First-principles data

When a surface Ir atom (bonded to H and 9 Ir, and to B of the adsorbate; 1.1 Å below the adsorbate-free surface's top heavy atom) beside reacted B2H6 (split into B2H4 (on Ir and O) and 2 × H (on Ir)) on Ir(111), with a quarter layer of O in fcc hollows (2×2) (coverage 0.98 per nm²) is calculated with RPBE ΔSCF on r2SCAN+rVV10 geometries (remark: its lab check passed, but had no case like this; other products may be lower), the iridium 4f7/2 electron binding energy below the Fermi level after calibration against a single experimental peak is 60.51 eV and the Ir 4f7/2 core-level shift with respect to the substrate line is -0.30 eV.